Crystal & Case & Theory & Remark & Result \\
\hline
wurtzite AlN with Ca on 8.33% of the cation sites and Si on 8.33% of the cation sites & (0001) film at -2% biaxial strain, one quasi-random Al40Ca4Si4N48 cell & DFT (PBEsol) & not checked against measurements & ε$_{⊥}$^S (static, E ⊥ c) 8.63; ε$_{∥}$(0) for E ∥ c at fixed strain 10.33 \\
InGaZnO$_{4}$ quenched into the amorphous state at 3 K ps⁻¹ & Ga atom (bonded to 6 O at 1.88 to 2.26 Å), defect-free quenched configuration #8 & DFT (r2SCAN) & such values missed their lab check; a learned potential made the glass & ⁷¹Ga quadrupole coupling C_Q (eQV_zz/h) -11.8 MHz; electric field gradient asymmetry parameter 0.66 \\